{"formula": "Ge₂VSbTe₅", "sg": "No. 156", "case": "-0.75% isotropic strain within the (0001) plane", "xc": "rev-vdW-DF2", "relative change in the (0001) interplanar spacing [%]": 0.655}
{"formula": "MgZnNF", "sg": "No. 187", "case": "-3% isotropic strain within the (0001) plane", "xc": "GGA-PBEsol", "relative change in the (0001) interplanar spacing [%]": 1.655}